Within SCAN+rVV10, Cd5Sn3S8 (space group No. 25) (remark: doubtful: it includes the strain energy of another functional's geometry) is found to have a formation energy of -0.59 eV per atom. the HfGe (001) surface (space group No. 225) (21.5 Å film) was studied in r2SCAN+SOC, where its surface formation energy equals 1.03 J/m2.